Simulation summary

DFT (LDA) run on monoclinic Y2InN3 (space group No. 12) (remark: doubtful) finished: electron effective mass m* = 0.39 m_0
PBE+D3(BJ) run on Al4S3Se3 (space group P2/m), +1.5% uniaxial strain along [100] finished: electron effective mass m* = 0.29 m_0
DFT-r2SCAN run on monoclinic HgZnS2 (space group No. 8), uniaxial strain ∥ [010]: +3% finished: electron effective mass m* = 0.11 m_0
DFT-PBEsol run on orthorhombic HfZr3O8 (space group No. 38), -1% equibiaxial strain in (010) finished: electron effective mass m* = 0.77 m_0
DFT-PBEsol run on zircon-type LuVO4 (space group I41/amd) finished: electron effective mass m* = 1.12 m_0
DFT-PBEsol run on orthorhombic Ta2O5 (space group No. 59), uniaxial strain ∥ [001]: +0.75% finished: electron effective mass m* = 0.45 m_0
rVV10 run on rhombohedral GeSb2S4 (space group No. 160), uniaxial strain ∥ [0001]: +1% (remark: doubtful: the gap is so narrow that the bands may be inverted) finished: electron effective mass m* = 1.14 m_0
DFT (LDA) run on sinoite (Si2N2O) finished: electron effective mass m* = 0.48 m_0
DFT-PBEsol run on tetragonal Hf3ZrO8 (space group No. 111) finished: electron effective mass m* = 0.85 m_0
DFT-PBE run on monoclinic SnSiO4 (space group No. 3) finished: electron effective mass m* = 0.47 m_0
DFT-PBE run on orthorhombic Sr2HfTiO6 (space group No. 38), uniaxial strain ∥ [010]: -3% (remark: doubtful: the k-points may have missed a band edge, or a crossing of bands) finished: electron effective mass m* = 1.74 m_0
GFN1-xTB (tight binding) run on hexagonal WS2 (space group No. 194), applied [11-20]–[0001] shear of +1.5% (remark: doubtful) finished: electron effective mass m* = 0.85 m_0
r2SCAN+D3(BJ) run on In3Al4P4As3 (space group R3m) finished: electron effective mass m* = 0.35 m_0
DFT-PBE run on hexagonal KHfPBr2 (space group No. 187) finished: electron effective mass m* = 1.18 m_0
PBE+D3(BJ) run on tetragonal MgHgCl4 (space group No. 115) finished: electron effective mass m* = 0.57 m_0
DFT (LDA) run on tetragonal Zn2STe (space group No. 115) finished: electron effective mass m* = 0.09 m_0
DFT-PBEsol run on monoclinic GeSn2N4 (space group No. 11), uniaxial strain ∥ [001]: +3% finished: electron effective mass m* = 0.12 m_0
DFT-r2SCAN run on trigonal Pb2SnZr3O9 (space group No. 164), same cell size and shape as Pb2SnTi3O9 finished: electron effective mass m* = 0.25 m_0
DFT-PBEsol run on Ba3Si6N2O12 (space group P-3), -2% uniaxial strain along [1-100] finished: electron effective mass m* = 0.47 m_0
DFT-PBEsol run on monoclinic Pb5Se3Te2 (space group No. 12) (remark: doubtful: it relaxed to a cell whose proportions differ from the given one's by over 8%) finished: electron effective mass m* = 0.12 m_0
DFT-PBE run on ZrSn3S8, atomically thin sheet, ε_biax = -1.2% in plane finished: electron effective mass m* = 0.33 m_0
DFT-PBE run on trigonal ScInN2 (space group No. 156), external pressure of 5 GPa finished: electron effective mass m* = 0.21 m_0
SCAN run on tetragonal Ga3AlAs4 (space group No. 121), uniaxial strain ∥ [100]: +2% finished: electron effective mass m* = 0.06 m_0
DFT-r2SCAN run on YScLa2O6 (space group P-3m1) finished: electron effective mass m* = 0.55 m_0